adsorbed Sn monomer on the clean (0001) surface of beta-Si3N4 by r²SCAN+rVV10 (remark: the surface is metastable, as it has a lower form) → nearest-neighbour distance to N at the preferred adsorption site 2.42 Å, had at the global-minimum site (zero at the clean surface's outermost atom) 1.20 Å, Bader charge at the preferred adsorption site 0.84 e, abs(μ_spin) on the adatom (Hirshfeld, lowest site) 0.00 μB
individual Mo adatom on Rh(111) in the presence of 0.25 ML of coadsorbed N by DFT (PBEsol) (remark: the added element's arrangement is assumed) → nearest-neighbour distance to N at the preferred adsorption site 1.76 Å, had at the global-minimum site (zero at the clean surface's outermost atom) 0.93 Å, Bader charge at the preferred adsorption site 1.29 e, abs(μ_spin) on the adatom (Hirshfeld, lowest site) 0.00 μB